## Cu3Ni (Pmmn), (001) surface, film thickness 4.3 Å
hybrid DFT (HSE06) results
theoretical band gap: 0.00 eV
lab value: bulk Cu0.75Ni0.25 (alloy, Fm-3m): band gap 0 eV (metallic, no gap)

## WSnCdO6 (P42nm), neutral O-site vacancy (V_O) (4-fold site), 36-atom cell, μ_i = μ_i(pure element)
hybrid DFT (HSE06) results
remark: doubtful: it includes the strain energy of another functional's geometry
formation energy: 3.77 eV

## TaGaO4 (Cmmm), S at the O position (S_O) (next to 1 Ga and 2 Ta), 1 out of 16
r²SCAN+D3(BJ)-ATM results
substitutional energy: 4.33 eV

## CaSrSb (I4/mmm), Pb at the Sb position (Pb_Sb), 1 out of 10
B1WC results
remark: doubtful
theoretical maximum gap around the Fermi energy: 0.492 eV
theoretical energy gap between occupied and unoccupied states: 0.492 eV

## Sc4Te5Se (C2)
hybrid DFT (HSE06) results
average distance from Te to its 4 nearest neighbors: 2.914 angstrom
average distance from Se to its 4 nearest neighbors: 2.752 angstrom

## Nb2Co2In (P4/mbm)
r²SCAN+SOC results
density of states within about 0.2 eV of the Fermi energy: 0.704 states/eV per atom

## SrPb3TiVO8 (Amm2)
hybrid DFT (HSE06) results
net magnetization: 0.07 μB per atom

## MgYSn2 (P4/mmm), Ca substituting for Mg, 1 in 8
DFT (r2SCAN) results
substitutional energy: -0.50 eV

## Ag5Pt (P-62m), (10-10) surface, film thickness 4.3 Å
hybrid DFT (HSE06) results
theoretical band gap: 0.00 eV

## ZnRh2Hf (P4/mmm), neutral Zn-site vacancy (V_Zn), 32-atom cell, μ_i = μ_i(pure element)
rev-vdW-DF2 results
remark: doubtful: it includes the strain energy of another functional's geometry
formation energy: 2.35 eV

## Rh7Al3 (C2/m), (110) surface, 7.8 Å film
DFT (r2SCAN) results
WF: 4.69 eV

## NiIr2Sc3 (P-3m1), Pd at the Ir position (Pd_Ir) (site 2 of 3), 1 out of 12
OFR2 results
density of states within about 0.4 eV of the Fermi energy: 0.507 states/eV per atom

## Ga6PAs5 (C2), (100) surface, film thickness 17.9 Å
DFT (r2SCAN) results
surface energy σ: 0.72 J m-2

## CuRhHf4 (P4/mmm), neutral Cu-site vacancy (V_Cu), 24-atom supercell
DFT (r2SCAN) results
density of states within about 0.4 eV of the Fermi energy: 0.724 states/eV per atom

## InAu8 (C2/m), (100) surface, film thickness 17.2 Å
DFT (r2SCAN) results
density of states within about 0.2 eV of the Fermi energy: 0.294 states/eV per atom

## CV2 (P-3m1), Ge substituting for C, 1 in 9
DFT (LDA) results
remark: doubtful: it includes the strain energy of another functional's geometry
substitutional energy: 4.68 eV

## InLaO3 (P63/mmc), (10-10) surface, film thickness 13.2 Å
DFT (PBEsol) results
conduction band minimum below the vacuum level: 3.43 eV

## Y4Se3STe2 (C2)
hybrid DFT (HSE06) results
Debye characteristic temperature from elastic data: 234.2 K

## ZrHf2Sc8 (P-1), Nb at the Sc position (Nb_Sc) (next to 2 Hf, 9 Sc and 1 Zr), 1 out of 24
DFT (r2SCAN) results
lattice parameter along the a axis: 4.534 angstrom
cell length b: 7.214 angstrom
c-axis lattice parameter: 8.594 angstrom
average distance from the dopant site to its 12 nearest neighbors: 3.179 angstrom
volume change per atom: -1.199 %

## A15 IrTi3, Zn at the Ti position (Zn_Ti), 16.7% Zn substitution
optB86b-vdW results
density of states within about 0.4 eV of the Fermi energy: 1.088 states/eV per atom

## Al5Ni4Ru (C2/m), (100) surface, film thickness 11.8 Å
DFT (r2SCAN) results
surface energy σ: 2.10 J m-2

## MoFeO4 (F-43m), Ta at the Mo position (Ta_Mo), 1 out of 4
DFT (PBEsol) results
density of states within about 0.4 eV of the Fermi energy: 0.356 states/eV per atom
spin polarization P close to the Fermi level: -100 %
net spin magnetization integrated over the cell: 17 μB
largest atomic spin magnetic moment: 3.361 μB

## FePt4Zn (P4/mmm)
DFT (PBEsol) results
lowest zone-center optical phonon frequency (negative if imaginary): 58.23 cm⁻¹

## LuRbO2 (P63/mmc), (11-20) surface, film thickness 5.1 Å
BEEF-vdW results
remark: doubtful: it includes the strain energy of another functional's geometry
surface energy σ: 1.01 J m-2

## SnZrSe4 (Pmn21)
rVV10 results
remark: without LO-TO splitting
highest phonon wavenumber at q = 0 (without LO–TO splitting): 227 cm⁻¹

## IrLaSiN (P4/nmm), Ga at the Si position (Ga_Si), 1 out of 8
BEEF-vdW results
density of states within about 0.4 eV of the Fermi energy: 0.353 states/eV per atom

## Li2K2SeTe (P4mm), neutral Se antisite on the Te site (Se_Te), 48-atom cell, μ_i = μ_i(pure element)
DFT (r2SCAN) results
formation energy: -0.46 eV

## BiRuAs (P21/c), (010) surface, film thickness 12.9 Å
DFT (r2SCAN) results
⟨d_NN⟩: 2.488 angstrom
z_max − z_min of the slab's atomic positions: 11.73 angstrom
min. internuclear distance: 2.345 angstrom

## Zn2CuAu (Pmmn), Mn at the Cu position (Mn_Cu), 1 out of 8
DFT (r2SCAN) results
lattice parameter along the a axis: 4.433 angstrom
cell length b: 5.534 angstrom
c-axis lattice parameter: 4.633 angstrom
average distance from the dopant site to its 12 nearest neighbors: 2.750 angstrom
volume change per atom: 0.786 %

## Bi2RhZr6 (P-62m)
r²SCAN+rVV10 results
density of states within about 0.4 eV of the Fermi energy: 0.755 states/eV per atom

## karrooite (MgTi2O5) (Cmcm), Co substituting for Ti, 1 in 12
hybrid DFT (HSE06) results
remark: doubtful
theoretical maximum gap around the Fermi energy: 2.410 eV
lab value: undoped MgTi2O5 (pseudobrookite, Cmcm): band gap 3.4 eV

## AuPt5Ca6 (Immm), (001) surface, film thickness 14.7 Å
HISS results
remark: doubtful: it includes the strain energy of another functional's geometry
surface energy σ: 0.77 J m-2